DFT results

a 5-atom Ni cluster on bare wurtzite ZnO(10-10), lowest form found, unreacted with the surface; DFT (PBEsol) (remark: the same calculation in r2SCAN+rVV10 missed its lab check; rests on an intact structure that is metastable against reacting with the surface); energy to split into supported clusters of 3 and 2 atoms 1.67 eV
Nb_5 cluster on monolayer MoSe<sub>2</sub>, lowest form found, unreacted with the surface; DFT (PBEsol) (remark: the same calculation in r2SCAN+rVV10 missed its lab check; rests on an intact structure that is metastable against reacting with the surface; the program warned about an electronic state); energy to split into supported clusters of 3 and 2 atoms 4.08 eV